Computed values

According to DFT (r2SCAN), the (201) facet of Ta₃Ga₂ in P4/mbm has a surface energy σ of 2.48 J/m2.

According to DFT (r2SCAN), the (0001) facet of MgPtO₃ in R3c (remark: may be polar) has a surface energy σ of 2.07 J/m2.

According to DFT (r2SCAN), the (110) facet of CuHg₂AlS₄ in I-42m has a surface energy σ of 0.39 J/m2.

According to DFT (r2SCAN), the (110) facet of Rb₂NaScF₆ in Fm-3m has a surface energy σ of 0.47 J/m2.

According to r²SCAN+U, the (111) facet of NiSO₄ in Cmcm has a surface energy σ of 0.71 J/m2.

According to DFT (r2SCAN), the (001) facet of Ti₃Pd₂ in I4/mmm has a surface energy σ of 1.88 J/m2.

According to DFT (r2SCAN), the (0001) facet of Sc₆TeO₁₂ in R-3 has a surface energy σ of 0.98 J/m2.

According to r²SCAN+rVV10, the (221) facet of YIn₂Sn in P4/mmm has a surface energy σ of 0.86 J/m2.

According to DFT (r2SCAN), the (100) surface of MgCd2S3 in Cmc21 has a surface energy σ of 0.45 J/m2.

According to DFT (r2SCAN), the (10-12) surface of Ca2Mg(CO3)3 in P31c has a surface energy σ of 0.74 J/m2.

At the r²SCAN+rVV10 level, the (13-1) surface of C6H14N4 in C2/c shows a surface energy σ of 0.15 J/m2.

At the DFT (r2SCAN) level, the (010) facet of LiCaFeN₂ in C2/m shows a surface energy σ of 0.73 J/m2.